Simulation summary

Formula; System; Functional; Remark; Result
amorphous 5:1:3 indium-gallium-zinc oxide; "O atom (bonded to 2 In and 2 Zn; 3.15 Å from the defect) at an O vacancy holding one H (charge -1; as H on metal; the missing O was bonded to 3 In and 1 Zn; nearest metals In at 2.0 Å, In at 2.0 Å, Zn at 2.3 Å, In at 2.5 Å and In at 3.7 Å)"; r²SCAN; "such values missed their lab check; a learned potential made the glass; it may ionize in a larger cell; metals trap two of the electrons, and in HSE06 such forms are almost never as stable as charge +1; the sign means little, as η is near 1"; "electric quadrupole coupling constant C_Q of the O-17 nucleus -2.49 MHz; EFG asymmetry parameter η 0.98"
amorphous 4:1:1 indium-gallium-zinc oxide; "O atom (bonded to 4 In; 2.90 Å from the defect) at interstitial H (charge -1; as a hydroxyl; nearest metals Ga at 2.5 Å, Ga at 2.5 Å, In at 2.6 Å, In at 2.7 Å and In at 2.8 Å)"; HSE06 on r2SCAN geometries; "such values missed their lab check; a learned potential made the glass; the structure isn't a minimum in HSE06; metals trap two of the electrons, and in HSE06 such forms are almost never as stable as charge +1"; electric quadrupole coupling constant C_Q of the O-17 nucleus 1.75 MHz
amorphous In-Ga-Zn oxide (In:Ga:Zn = 2:1:3); O atom (bonded to 1 In, 1 Ga and 2 Zn at 1.86 to 2.18 Å), defect-free, quenched sample 7; LAK on r2SCAN geometries; "such values missed their lab check; a learned potential made the glass"; electric quadrupole coupling constant C_Q of the O-17 nucleus 2.61 MHz
amorphous ternary oxide containing indium and gallium in a mole ratio of 1 to 2; O atom (bonded to 1 In and 2 Ga at 1.84 to 2.14 Å), defect-free, quenched sample 4; r2SCAN with semicore states; "such values missed their lab check; a learned potential made the glass"; electric quadrupole coupling constant C_Q of the O-17 nucleus 5.25 MHz
amorphous form of InGaZnO₄; "O atom (bonded to 1 In, 1 Ga and 2 Zn; 3.17 Å from the defect) at an O vacancy with one H 4.0 Å away (charge -1; as H on metal; the missing O was bonded to 1 In, 1 Ga and 1 Zn; the metals nearest to the vacant site are Ga at 1.4 Å, In at 1.7 Å, Zn at 2.2 Å, Zn at 3.3 Å and In at 3.5 Å)"; r²SCAN; "such values missed their lab check; a learned potential made the glass; metals trap two of the electrons, and in HSE06 such forms are almost never as stable as charge +1"; "electric quadrupole coupling constant C_Q of the O-17 nucleus 3.29 MHz; EFG asymmetry parameter η 0.56"
amorphous ternary oxide containing gallium and zinc in a mole ratio of 1 to 2; "O atom (of a hydroxyl; neighbours Ga at 1.91 Å (which has 4 O), Zn at 1.96 Å (3 O), Zn at 2.18 Å (5 O); H at 1.008 Å; 1.01 Å from the defect) at an O vacancy holding two H (charge +2; as one H on metal and a hydroxyl; the missing O was bonded to 1 Ga and 3 Zn; nearest metals Zn at 1.7 Å, Zn at 2.0 Å, Zn at 2.9 Å, Ga at 3.0 Å and Zn at 3.1 Å)"; HSE06 on r2SCAN geometries; "such values missed their lab check; a learned potential made the glass; includes a lasting rearrangement of the glass"; "electric quadrupole coupling constant C_Q of the O-17 nucleus 4.55 MHz; EFG asymmetry parameter η 0.68"
amorphous ternary oxide containing indium and zinc in a mole ratio of 1 to 2; "O atom (neighbours Zn at 1.99 Å (which has 3 O), Zn at 2.01 Å (4 O), In at 2.14 Å (5 O), In at 2.19 Å (6 O); 3.48 Å from the defect) at an O vacancy (charge +2; the missing O was bonded to 2 In and 1 Zn; nearest metals In at 2.1 Å, Zn at 2.2 Å, In at 2.3 Å, Zn at 2.6 Å and Zn at 3.2 Å)"; HSE06 on r2SCAN geometries; "such values missed their lab check; a learned potential made the glass"; "electric quadrupole coupling constant C_Q of the O-17 nucleus -3.34 MHz; EFG asymmetry parameter η 0.79"
amorphous 3:2:1 indium-gallium-zinc oxide; "O atom (bonded to 2 In and 1 Ga; 3.23 Å from the defect) at interstitial H (charge +1; as a hydroxyl; nearest metals In at 2.5 Å, Zn at 2.5 Å, Zn at 2.8 Å, In at 2.9 Å and In at 3.0 Å)"; HSE06 on r2SCAN geometries; "such values missed their lab check; a learned potential made the glass"; electric quadrupole coupling constant C_Q of the O-17 nucleus 4.87 MHz
amorphous 5:1:6 indium-gallium-zinc oxide; "O atom (bonded to 2 In and 2 Zn; 3.03 Å from the defect) at an O vacancy (charge 0; the missing O was bonded to 4 Zn; nearest metals Zn at 1.6 Å, Zn at 1.6 Å, Zn at 1.7 Å, Zn at 2.1 Å and Ga at 3.5 Å)"; r²SCAN; "such values missed their lab check; a learned potential made the glass; the sign means little, as η is near 1"; "electric quadrupole coupling constant C_Q of the O-17 nucleus -1.31 MHz; EFG asymmetry parameter η 0.99"
amorphous ternary oxide containing indium and zinc in a mole ratio of 5 to 1; O atom (bonded to 3 In at 2.09 to 2.10 Å), defect-free, quenched sample 3; LAK on r2SCAN geometries; "such values missed their lab check; a learned potential made the glass"; electric quadrupole coupling constant C_Q of the O-17 nucleus 4.62 MHz
amorphous 1:3:6 indium-gallium-zinc oxide; "O atom (bonded to 1 Ga and 2 Zn; 3.93 Å from the defect) at interstitial H (charge -1; as a hydroxyl; nearest metals Zn at 2.4 Å, Ga at 2.4 Å, Ga at 2.6 Å, Ga at 2.8 Å and Zn at 3.1 Å)"; r²SCAN; "such values missed their lab check; a learned potential made the glass; metals trap two of the electrons, and in HSE06 such forms are almost never as stable as charge +1"; "electric quadrupole coupling constant C_Q of the O-17 nucleus 5.06 MHz; EFG asymmetry parameter η 0.29"
amorphous 10:1:1 indium-gallium-zinc oxide; O atom (bonded to 4 In at 2.09 to 2.53 Å), defect-free, quenched sample 5; r2SCAN with semicore states; "such values missed their lab check; a learned potential made the glass"; electric quadrupole coupling constant C_Q of the O-17 nucleus 2.80 MHz
amorphous ternary oxide containing indium and gallium in a mole ratio of 1 to 1; "O atom (bonded to 3 In; 2.67 Å from the defect) at interstitial H (charge -1; as a hydroxyl; nearest metals Ga at 2.6 Å, In at 2.6 Å, In at 2.6 Å, Ga at 3.1 Å and In at 3.2 Å)"; r²SCAN; "such values missed their lab check; a learned potential made the glass; it may ionize in a larger cell; metals trap two of the electrons, and in HSE06 such forms are almost never as stable as charge +1; includes a lasting rearrangement of the glass"; "electric quadrupole coupling constant C_Q of the O-17 nucleus 5.34 MHz; EFG asymmetry parameter η 0.86"
amorphous ternary oxide containing gallium and zinc in a mole ratio of 1 to 5; "O atom (neighbours Zn at 1.93 Å (which has 4 O), Zn at 1.93 Å (4 O), Zn at 1.93 Å (4 O); 3.76 Å from the defect) at an O vacancy holding one H (charge +1; as H on metal; the missing O was bonded to 1 Ga and 2 Zn; nearest metals Ga at 1.7 Å, Zn at 1.9 Å, Zn at 2.1 Å, Ga at 3.2 Å and Zn at 3.2 Å)"; r²SCAN; "such values missed their lab check; a learned potential made the glass"; "electric quadrupole coupling constant C_Q of the O-17 nucleus 5.11 MHz; EFG asymmetry parameter η 0.62"
amorphous 1:4:1 indium-gallium-zinc oxide; "O atom (bonded to 1 In and 2 Ga; 2.87 Å from the defect) at an O vacancy (charge +2; the missing O was bonded to 3 Ga; nearest metals Ga at 2.4 Å, Ga at 2.8 Å, Ga at 2.9 Å, Ga at 3.2 Å and Ga at 3.3 Å)"; LAK on r2SCAN geometries; "such values missed their lab check; a learned potential made the glass; includes a lasting rearrangement of the glass"; electric quadrupole coupling constant C_Q of the O-17 nucleus 4.69 MHz
amorphous Ga2O3; "O atom (bonded to 3 Ga; 2.70 Å from the defect) at interstitial H (charge -1; as H on metal; nearest metals Ga at 1.5 Å, Ga at 2.6 Å, Ga at 2.6 Å, Ga at 2.7 Å and Ga at 3.4 Å)"; HSE06 on r2SCAN geometries; "such values missed their lab check; a learned potential made the glass; usually not the lowest form at this charge"; electric quadrupole coupling constant C_Q of the O-17 nucleus 4.15 MHz